Computed values

Q: What does PBEsol give for diffusion of the interstitial O along the metastable form of the coincidence interface of Al3Sc(111) with N-terminated wurtzite AlN(000-1) (4:13 supercell match, relative rotation 13.9°, with the strain (3.2% and 3.2%) applied to AlN) (remark: the same calculation in r2SCAN missed its lab check; an idealized interface; the clean interface may be only metastable)?
A: The segregation energy from the same defect in bulk Al3Sc (negative if bound) is -2.04 eV.